Formula; System; Method; Remark; Log10 of the rate of crossing the barrier in s⁻¹ (from the gas at 1 Torr, per free site, 25 °C); Log10 of the rate of crossing the barrier in s⁻¹ (from the gas at 1 Torr, per free site, 250 °C); Log10 of the rate of crossing the barrier in s⁻¹ (from the gas at 1 Torr, per free site, 600 °C)
monolayer WS2; etch step Cl2(g) → Cl (held as an anion, near the surface but with no covalent bond to it) + Cl (on 1 S) (Cl2 breaking its Cl-Cl bond), 1.39 nm² cell; transition-state theory on RPBE//r²SCAN+rVV10; not checked against measurements; -28.6; -15.2; -7.9